{"formula": "gas-phase dissociative electron attachment e⁻ + SnH2Ph → SnHPh + H⁻", "xc": "ωB97M-V//ωB97X-D3(BJ)", "remark": "not checked against measurements", "thermochemical threshold energy at 0 K [eV]": 1.16}
{"formula": "gas-phase dissociative ionization e⁻ + ReO(OMe) → Re(OMe) + O⁺ + 2 e⁻", "xc": "ωB97M-V//ωB97X-D3(BJ)", "remark": "not checked against measurements", "thermochemical threshold energy at 0 K [eV]": 20.69}